Calculated properties

When a (001)-oriented film of chromium (~10 Å thick) is calculated with PBEsol (remark: doubtful), the work function is 4.16 eV.

We ran PBE on a (001)-oriented film of Ti3GaAl2 (~14 Å thick ({101} of the parent tetragonal lattice), outermost Al replaced by Sn) and found that its work function is 4.21 eV.

When a (010) film of FeB (about 7 Å thick, with Co for the outermost Fe) is calculated with r2SCAN (remark: doubtful), the work function is 4.96 eV.

We ran PBE on a (001)-oriented film of palladium (~10 Å thick) and found that its work function is 5.12 eV.

When the (101) facet of CoNiSi4 in P4/mmm (d_slab = 12.3 Å) is calculated with WC, the work function is 4.89 eV.

We ran PBE on the (100) facet of La3Pb7 in Cmmm (d_slab = 7.1 Å) and found that its work function is 3.63 eV.

When a neutral tellurium vacancy (V_Te) in a sheet of hafnium ditelluride (simulation box of 36 atoms) is calculated with LDA, the work function is 4.87 eV.

When the (100) facet of Zr2Ti2NbN5 in C2/m (d_slab = 8.9 Å) is calculated with PBEsol, the work function is 3.69 eV.